| formula | symmetry | theory | result |
|---|---|---|---|
| hexagonal Hf3RhIr2Al3 | P-62m, No. 189 | r2SCAN meta-GGA | electric field gradient Vzz at Al 0.98 ×10²¹ V/m²; quadrupole asymmetry parameter for aluminum 0.25; Al quadrupolar coupling magnitude 3.48 MHz; highest NQR transition frequency for Al 1.03 MHz |
| tetragonal Zr2CoZn | P4/mmm, No. 123 | r2SCAN meta-GGA | electric field gradient Vzz at Zr -0.46 ×10²¹ V/m²; quadrupole asymmetry parameter for zirconium 0.00; Zr quadrupolar coupling magnitude 1.94 MHz; highest NQR transition frequency for Zr 0.581 MHz; electric field gradient Vzz at Co -1.75 ×10²¹ V/m²; quadrupole asymmetry parameter for cobalt 0.00 |
| AgV4S8 | Pm | r2SCAN+rVV10 | electric field gradient Vzz at Ag -11.4 ×10²¹ V/m²; quadrupole asymmetry parameter for silver 0.24 |
| Y2InS | R-3m | r2SCAN+rVV10 | electric field gradient Vzz at Y 0.99 ×10²¹ V/m²; quadrupole asymmetry parameter for yttrium 0.00; electric field gradient Vzz at In -26.4 ×10²¹ V/m²; quadrupole asymmetry parameter for indium 0.00; In quadrupolar coupling magnitude 492 MHz; highest NQR transition frequency for In 82.0 MHz |
| rhombohedral Sr3Ag7Al2 | R-3m, No. 166 | r2SCAN meta-GGA | electric field gradient Vzz at Al -1.27 ×10²¹ V/m²; quadrupole asymmetry parameter for aluminum 0.00; Al quadrupolar coupling magnitude 4.50 MHz; highest NQR transition frequency for Al 1.35 MHz |
| cubic MgMnZn4 | F-43m, No. 216 | r2SCAN meta-GGA | electric field gradient Vzz at Mg -0.05 ×10²¹ V/m²; quadrupole asymmetry parameter for magnesium 0.00; Mg quadrupolar coupling magnitude 0.260 MHz; highest NQR transition frequency for Mg 0.078 MHz; electric field gradient Vzz at Mn -0.47 ×10²¹ V/m²; quadrupole asymmetry parameter for manganese 0.00 |
| Sc4Ga3Sn | Pmm2 | r2SCAN meta-GGA | electric field gradient Vzz at Sn -8.97 ×10²¹ V/m²; quadrupole asymmetry parameter for tin 0.08 |
| K3LiSi4 | Pnma | r2SCAN meta-GGA | electric field gradient Vzz at Li -0.189 ×10²¹ V/m²; quadrupole asymmetry parameter for lithium 0.07; Li quadrupolar coupling magnitude 0.183 MHz; highest NQR transition frequency for Li 0.092 MHz |